Simulation summary

compound & space group & case & method & result \\
\hline
TlWO3 & Pm-3m & wavelength: 633, thickness: 200 & GGA-PBEsol & minimum plasma energy over polarizations 5.15 eV; intermediate principal plasma energy normalized to the largest 1; width of the transparency window above the lowest plasmon 0.31 eV; reflectance at 633 nm 6 %; localised surface plasmon Q factor (−ε$_1$/ε$_2$) for 633 nm light 0.00; lightness L* 44 \\
lithium copper sulfide Li$_3$Cu$_2$S$_3$ & R$\bar{3}$m & - & r²SCAN & minimum plasma energy over polarizations 1.06 eV; flat-surface solar absorptance 65 %; intermediate principal plasma energy normalized to the largest 1 \\
intermetallic ScCu$_4$Zn & F$\bar{4}$3m & wavelength: 633, thickness: 10 & GGA-PBE & minimum plasma energy over polarizations 4.50 eV; reflectance at 633 nm 67 %; localised surface plasmon Q factor (−ε$_1$/ε$_2$) for 633 nm light 0.55; lightness L* 83; color coordinate a* 3; b* 6 \\
SrNb2O5 & I41/amd & wavelength: 633, thickness: 10 & GGA-PBEsol & minimum plasma energy over polarizations 1.77 eV; intermediate principal plasma energy normalized to the largest 1; width of the transparency window above the lowest plasmon 1.42 eV; reflectance at 633 nm 57 %; localised surface plasmon Q factor (−ε$_1$/ε$_2$) for 633 nm light 0.17; lightness L* 54 \\
sodium tungsten oxide NaW$_3$O$_9$ & P$\bar{3}$m1 & wavelength: 633, thickness: 10 & r²SCAN & minimum plasma energy over polarizations 4.08 eV; width of the transparency window above the lowest plasmon 1.40 eV; reflectance at 633 nm 1 %; localised surface plasmon Q factor (−ε$_1$/ε$_2$) for 633 nm light 0.00; lightness L* 30; color coordinate a* -5 \\
Li2TaN2 & P-3m1 & - & r2SCAN+rVV10 & minimum plasma energy over polarizations 1.14 eV; flat-surface solar absorptance 50 %; localised surface plasmon Q factor (−ε$_1$/ε$_2$) for 633 nm light 0.00; reflectance at 633 nm 51 % \\
intermetallic BaMg$_2$Cd$_2$ & I4/mmm & wavelength: 300, thickness: 10 & GGA-PBEsol & minimum plasma energy over polarizations 4.90 eV; reflectance at 300 nm 59 %; localised surface plasmon Q factor (−ε$_1$/ε$_2$) for 300 nm light 1.15; lightness L* 85; color coordinate a* -1; b* 8 \\
AcTe$_2$F & Amm2 & - & r2SCAN+rVV10 & minimum plasma energy over polarizations 0.12 eV; flat-surface solar absorptance 45 %; localised surface plasmon Q factor (−ε$_1$/ε$_2$) for 633 nm light 1.55; reflectance at 633 nm 63 % \\
BaAlSiBi & I4/mmm & wavelength: 555, thickness: 10 & r²SCAN & minimum plasma energy over polarizations 0.81 eV; intermediate principal plasma energy normalized to the largest 1; reflectance at 555 nm 38 %; localised surface plasmon Q factor (−ε$_1$/ε$_2$) for 555 nm light 0.00; lightness L* 69; color coordinate a* 1 \\
Mg2Pd5Ga3 & R-3m & wavelength: 633, thickness: 10 & GGA-PBEsol & minimum plasma energy over polarizations 6.48 eV; intermediate principal plasma energy normalized to the largest 1 \\
cesium copper sulfide CsCu$_3$S$_3$ & P$\bar{6}$2m & wavelength: 633, thickness: 10 & GGA-PBE & minimum plasma energy over polarizations 0.11 eV; width of the transparency window above the lowest plasmon 1.49 eV; reflectance at 633 nm 33 %; localised surface plasmon Q factor (−ε$_1$/ε$_2$) for 633 nm light 0.00; lightness L* 52; color coordinate a* 11 \\
lutetium iridium silicide LuIrSi & Pnma & wavelength: 633, thickness: 10 & GGA-PBE & minimum plasma energy over polarizations 2.07 eV; reflectance at 633 nm 44 %; localised surface plasmon Q factor (−ε$_1$/ε$_2$) for 633 nm light 0.00; lightness L* 73; color coordinate a* -3; b* 3 \\
Sc$_2$NF$_2$ & P$\bar{3}$m1 & - & r2SCAN+rVV10 & minimum plasma energy over polarizations 0.50 eV; flat-surface solar absorptance 48 %; localised surface plasmon Q factor (−ε$_1$/ε$_2$) for 633 nm light 0.00; reflectance at 633 nm 59 % \\
sodium platinum boride Na$_2$Pt$_2$B & P4/mbm & wavelength: 633, thickness: 10 & GGA-PBEsol & minimum plasma energy over polarizations 3.88 eV; width of the transparency window above the lowest plasmon 0.16 eV; reflectance at 633 nm 24 %; localised surface plasmon Q factor (−ε$_1$/ε$_2$) for 633 nm light 0.00; lightness L* 60; color coordinate a* 2 \\
intermetallic Rb$_2$Au & Fm$\bar{3}$m & - & r²SCAN & minimum plasma energy over polarizations 1.88 eV; flat-surface solar absorptance 64 %; localised surface plasmon Q factor (−ε$_1$/ε$_2$) for 633 nm light 0.66; reflectance at 633 nm 50 %; light transmittance τ$_v$ of a layer of thickness 10 nm under daylight illumination 82 % \\
intermetallic BaCu$_2$In & R$\bar{3}$m & wavelength: 555, thickness: 10 & GGA-PBEsol & minimum plasma energy over polarizations 2.65 eV; intermediate principal plasma energy normalized to the largest 1; reflectance at 555 nm 54 %; localised surface plasmon Q factor (−ε$_1$/ε$_2$) for 555 nm light 0.66; lightness L* 79; color coordinate a* 1 \\